wurtzite AlN with 33.3% Sc on the cation sublattice, (0001) film at +2% biaxial strain, one quasi-random Al32Sc16N48 cell, uniform polarization reversal through the layered hexagonal structure
functional: DFT (PBEsol)
½ΔP on switching, c-axis component: 91.0 μC cm⁻²